Formula; Space group; Case; Method; Remark; Result
Zr2Ge; P-62m; (10-10)-oriented surface, 12.8 Å film; r2SCAN meta-GGA; -; density of states within about 0.2 eV of the Fermi level 0.804 states/eV per atom
GaFeV; -; film, in (110) orientation,, about 10 Å thick; r2SCAN meta-GGA; -; density of states within about 0.2 eV of the Fermi level 0.852 states/eV per atom
Sr5Mg; -; (10-10) film, about 12 Å thick ({11-20} on the underlying hexagonal axes); DFT (PBEsol); doubtful; density of states within about 0.2 eV of the Fermi level 1.013 states/eV per atom
VCo; Pm-3m; (1 1 0)-oriented surface, 6.1 Å film; DFT (PBEsol); -; "density of states within about 0.2 eV of the Fermi level 1.168 states/eV per atom; spin polarisation near the Fermi level 33.79 %; largest spin moment on one atom 1.045 μB"
IrSc2Mg; P4/mmm; -; DFT (PBEsol); -; density of states within about 0.2 eV of the Fermi level 0.627 states/eV per atom
TaNb2Mo3; Cmm2; -; HISS; -; density of states within about 0.2 eV of the Fermi level 0.626 states/eV per atom
Bi2RhMg6; P-62m; (10-10)-oriented surface, 14.0 Å film; HSE03; -; density of states within about 0.2 eV of the Fermi level 0.173 states/eV per atom
In8Ag; I4/mmm; (1 0 0)-oriented surface, 19.6 Å film; HSE06 hybrid DFT; -; density of states within about 0.2 eV of the Fermi level 0.359 states/eV per atom